Simulation summary

With PBE0-D3(BJ)//ωB97X-D3(BJ), we obtain for the gas-phase dissociative electron attachment e⁻ + tBuBr → CH3CBrCH3⁻ + CH3 (parent molecule: tert-butyl bromide) (remark: not checked against measurements) a thermochemical threshold energy at 0 K of 3.02 eV. With B2GP-PLYP-D3(BJ)//ωB97X-D3(BJ), we obtain for the gas-phase dissociative electron attachment e⁻ + B(CH2Ph)Cl2 → B(CH2Ph)Cl + Cl⁻ (remark: not checked against measurements) a thermochemical threshold energy at 0 K of 1.65 eV. Calculations on the gas-phase electron-impact dissociative ionization Fe(CO)3(OH2) + e⁻ → CO⁺ + Fe(CO)2(OH2) + 2e⁻ with PBE0-D3(BJ)//ωB97X-D3(BJ) (remark: not checked against measurements) yield a thermochemical threshold energy at 0 K of 15.50 eV. With r2SCAN-D4//ωB97X-D3(BJ), we obtain for the gas-phase dissociative electron attachment e⁻ + Sn(OH)(Me-amd) → Sn(Me-amd) + OH⁻ (Me-amd: N,N'-dimethylacetamidinato) (remark: not checked against measurements) a thermochemical threshold energy at 0 K of 2.21 eV. Calculations on the gas-phase ion-pair formation e⁻ + InCl3(thf) → InCl2(thf)⁺ + Cl⁻ + e⁻ (thf: tetrahydrofuran) with r2SCAN-D4//ωB97X-D3(BJ) (remark: not checked against measurements) yield a thermochemical threshold energy at 0 K of 7.18 eV. With B2GP-PLYP-D3(BJ)//ωB97X-D3(BJ), we obtain for the gas-phase dissociative ionization e⁻ + Ir(acac)(chd) → Ir(acac) + chd⁺ + 2 e⁻ (acac: acetylacetonato, chd: 1,3-cyclohexadiene) (remark: not checked against measurements) a thermochemical threshold energy at 0 K of 12.61 eV. Calculations on the gas-phase ion-pair formation e⁻ + Si(NEt2)(OMe)3 → Si(OMe)3⁻ + NEt2⁺ (rearranged) + e⁻ with B2GP-PLYP-D3(BJ)//ωB97X-D3(BJ) (remark: not checked against measurements) yield a thermochemical threshold energy at 0 K of 8.11 eV. Calculations on electron-impact dissociative attachment of ZrCl3I gas forming ZrCl3 and I⁻ with r2SCAN-D4//ωB97X-D3(BJ) (remark: not checked against measurements) yield a thermochemical threshold energy at 0 K of 0.44 eV.